Calculated properties

formula	space group	system	method	nearest-neighbor Sb-S distance (charge state 0) [Å]	distance of the Sb atom from the lattice site, charge 0 [Å]	nearest-neighbor Sb-S distance (charge state -1) [Å]	distance of the Sb atom from the lattice site, charge -1 [Å]
zinc-blende ZnS	F-43m	Sb<sub>Zn</sub>	HSE06	2.56	0.79	2.59	0.93